Computed values

Task: estimate the HSE06 on r2SCAN geometries result for an O atom (bonded to 1 In, 1 Ga and 1 Zn; 2.68 Å from the defect) at an O vacancy holding two H (charge 0; as two H on metals; the missing O was bonded to 2 In and 1 Zn; nearest metals In at 2.1 Å, In at 2.5 Å, Zn at 2.5 Å, Zn at 2.6 Å and Zn at 3.7 Å) in low-density amorphous InGaZnO₄ (4.75 g/cm³) (remark: such values missed their lab check; a learned potential made the glass).
Answer: nuclear quadrupole coupling constant C_Q of ¹⁷O 5.18 MHz